Simulation summary

the gas-phase ion-pair formation e⁻ + GaBr3(NCMe) → GaBr3⁻ + MeCN⁺ + e⁻, NCMe: acetonitrile
functional: r2SCAN-D4//ωB97X-D3(BJ)
remark: not checked against measurements
thermodynamic threshold energy at 0 K: 10.39 eV

the gas-phase dissociative ionization e⁻ + ReO2(NH2) → ReO2⁺ + NH2 + 2 e⁻
functional: r2SCAN-D4//ωB97X-D3(BJ)
remark: not checked against measurements; a ground state's spin is unsure
thermodynamic threshold energy at 0 K: 13.76 eV

gas-phase dissociative ionization e⁻ + BH2Ph → BH2⁺ + Ph + 2 e⁻
functional: PBE0-D3(BJ)//ωB97X-D3(BJ)
remark: not checked against measurements
thermodynamic threshold energy at 0 K: 13.45 eV

gas-phase dissociative ionization e⁻ + Cu(NH2)(acac) → Cu(acac)⁺ + NH2 + 2 e⁻, acac: acetylacetonato
functional: ωB97M-V//ωB97X-D3(BJ)
remark: not checked against measurements
thermodynamic threshold energy at 0 K: 10.08 eV

gas-phase dissociative ionization e⁻ + NMe3 → CH2NMe2⁺ + H + 2 e⁻, parent molecule: trimethylamine
functional: B2GP-PLYP-D3(BJ)//ωB97X-D3(BJ)
remark: this method's mean absolute error is over its lab check's limit
thermodynamic threshold energy at 0 K: 9.27 eV

fragmentation of an isolated GeF(NH2) molecule into GeF⁻ and NH2 upon electron attachment
functional: B2GP-PLYP-D3(BJ)//ωB97X-D3(BJ)
remark: not checked against measurements
thermodynamic threshold energy at 0 K: 2.95 eV

the gas-phase dissociative ionization e⁻ + SnClI3 → SnClI2⁺ + I + 2 e⁻
functional: ωB97M-V//ωB97X-D3(BJ)
remark: not checked against measurements
thermodynamic threshold energy at 0 K: 10.23 eV

the gas-phase dissociative ionization e⁻ + GeCl4 → GeCl3 + Cl⁺ + 2 e⁻
functional: CCSD(T)//ωB97X-D3(BJ)
remark: not checked against measurements
thermodynamic threshold energy at 0 K: 16.74 eV